Simulation summary

trigonal Ge2InSbTe5 (P3m1), neutral interstitial O (O_i), 36 atoms/cell; r²SCAN; density of states within about 0.4 eV of the Fermi energy: 0.297 states/eV per atom
orthorhombic LiMg (Amm2), neutral Li vacancy (V_Li), -1.5% biaxial strain in the (10-10) plane, 32-atom supercell; PBE+D3(BJ); density of states within about 0.4 eV of the Fermi energy: 0.450 states/eV per atom